| formula | symmetry | functional | longitudinal modulus CL as entered in AMSET [GPa] |
|---|---|---|---|
| α-copper gallium oxide | - | strained cells' stresses (r2SCAN+rVV10) | 268 |
| Bi4Ga2S9 | P-3c1 | strained cells' stresses (r2SCAN+rVV10) | 102 |
| CdMg2Se3 | Cc | strained cells' stresses (r2SCAN+rVV10) | 73 |
| PbGeO3 (lead metagermanate) | R-3 | strained cells' stresses (r2SCAN+rVV10) | 91 |